{"compound": "Si(111) surface with each topmost Si atom bonded to one H atom", "system": "etch step (*Si)GeHCl2 + HF(g) + H2O(g) → *SiH + GeHCl2F(g) + H2O(g) (HF breaking the last Ge-Si back bond, with H2O as the proton's relay), 1.15 nm² cell", "method": "HSE06-D3(BJ)//r²SCAN+rVV10", "remark": "its k-points omit Γ, so the gap may be too wide", "computed HOMO–LUMO gap of the thin slab before the step, including surface states [eV]": 1.85, "vacuum-aligned HOMO level of the starting slab [eV]": -5.78, "pre-reaction lowest unoccupied energy level of the slab with respect to vacuum [eV]": -3.93, "computed Eg of the thin slab at the TS, surface states included [eV]": 1.86, "computed thin-slab E_gap incl. surface states after reaction and desorption of any volatile product [eV]": 1.85, "vacuum-aligned highest occupied level of the product slab, free of gaseous products [eV]": -5.27}